First-principles data

compound; space group; method; formation energy per atom [eV atom⁻¹]
LaZnIn; P63/mmc; r2SCAN meta-GGA; -0.56
NaCl-type DyS; -; r2SCAN meta-GGA; -2.28
intermetallic BaCu3Zn9; C2/m; r2SCAN meta-GGA; -0.09
Tl2Cu(CO3)2; P21/c; r2SCAN meta-GGA; -1.22
CsRbPuBr6 (cesium rubidium plutonium bromide); Cc; r2SCAN+U; -1.86
intermetallic Sr5Rh2Bi; I4/mcm; r2SCAN meta-GGA; -0.51
Y2GeSb; Cmcm; r2SCAN+rVV10; -1.14
Cu3SnF8 (copper tin fluoride); C222; r2SCAN+U; -1.94
intermetallic Ti4Nb4Zn; I4/mmm; r2SCAN meta-GGA; -0.03
intermetallic Zr5FePb3; P63/mcm; r2SCAN meta-GGA; -0.34
intermetallic Ti2Pd2GaAl; P-6m2; r2SCAN meta-GGA; -0.68
intermetallic BaMgPd2; Pmmn; r2SCAN meta-GGA; -0.58